First-principles data

formula; space group; system; method; remark; result; experiment
L12 AuCu3; #221; -; PET-OMAD-S (machine-learned potential); without LO-TO splitting; highest Γ-point phonon frequency 218 cm-1; -
TaNbCo6; #187; -; DFT (PBE); -; atomic volume 12.0 Å3/atom; -
SrMg2N2; #164; +1.6% equibiaxial strain in (0001); DFT (PBE); -; calculated lowest direct band-gap energy E_dir 1.339 eV; -
α-Ca; -; pressurized to 0.5 GPa; r2SCAN meta-GGA; -; "density of states within about 0.2 eV of the Fermi energy 1.156 states/eV per atom; average Fermi velocity 4.364 10⁵ m/s; direction-averaged ω_p 4.594 eV; product of resistivity and electron mean free path, averaged over directions 12.58 10⁻¹⁶ Ω m²"; -
magnesite (MgCO3); -; +0.8% equibiaxial strain in (10-10); DFT (PBEsol); -; "ΔE vs. the undeformed cell 0.600 meV/atom; average in-plane stress (σ_xx + σ_yy)/2 (tensile > 0) 1.693 GPa"; -
zinc-blende AlP; #216; -; PET-OMAD-S (machine-learned potential); -; "Poisson's ratio (Hill) 0.279; polycrystalline longitudinal elastic wave velocity v_l 7.724 km/s; v_t (polycrystal) 4.277 km/s; Debye temperature (elastic) 518.6 K"; Debye temperature 687 K (300 K)
LiBGeO4; #82; -; GW (G0W0@PBE); -; calculated lowest direct band-gap energy E_dir 7.791 eV; -
nickeline (NiAs); #194; pressurized to 10 GPa; DFT (PBEsol); -; "density of states within about 0.2 eV of the Fermi energy 0.497 states/eV per atom; direction-averaged ω_p 6.813 eV; ω_p (basal plane) 6.761 eV; free-carrier plasma energy in the c direction 6.916 eV; product of resistivity and electron mean free path, averaged over directions 8.049 10⁻¹⁶ Ω m²; basal-plane resistivity scaling figure of merit (ρ_0λ) 8.332 10⁻¹⁶ Ω m²"; -